DFT results

Q: What does HSE06 give for hafnium-site niobium complexed with a hydrogen interstitial in monoclinic hafnium oxide (space group P21/c) (charge -1, spin 1/2, about C1 symmetry, nucleus: H with 1 Nb at 1.76 Å and 1 Hf at 2.26 Å, part of the defect, 1.76 Å from the atom with the most spin)?
A: The smallest-magnitude principal value of the ¹H hyperfine tensor is -25.0 MHz, the median-magnitude eigenvalue of A(¹H) is -51.7 MHz and the ¹H A-tensor principal component of greatest magnitude is -53.4 MHz.

Task: estimate the HSE06 result for a hydrogen interstitial complexed with a hydrogen interstitial in zirconium silicate (space group I41/amd) (charge +1, spin 1/2, about C1 symmetry, nucleus: H with 1 O at 0.99 Å, part of the defect, 2.91 Å from the atom with the most spin) (remark: this charge is never the stable one).
Answer: smallest-magnitude principal value of the ¹H hyperfine tensor 0.54 MHz, median-magnitude eigenvalue of A(¹H) 0.66 MHz and ¹H A-tensor principal component of greatest magnitude 8.22 MHz